r2SCAN+SOC predicts that tetragonal CaCu₉Cd₂ (P4/mbm) (structure optimized with r2SCAN) has an average Fermi velocity of 7.28 ×10⁵ m/s. PBEsol gives monoclinic Ta₂NiSe₇ (C2/m) (r²SCAN geometry, b < a < c setting) (remark: without dispersion, so weakly bound layers or chains may lie too far apart) an average Fermi velocity of 3.09 ×10⁵ m/s. r2SCAN gives orthorhombic Nb₇B₄C₄ (Immm) (crystal structure from r²SCAN, cell edges a, b, c in order of increasing length) an average Fermi velocity of 5.92 ×10⁵ m/s.